DFT results

Task: estimate the r²SCAN result for Sn<sub>4</sub>As<sub>3</sub>S (space group Amm2).
Answer: formation energy -0.12 eV atom⁻¹

Task: estimate the r²SCAN result for MgRuCuGa (space group F-43m).
Answer: formation energy -0.15 eV atom⁻¹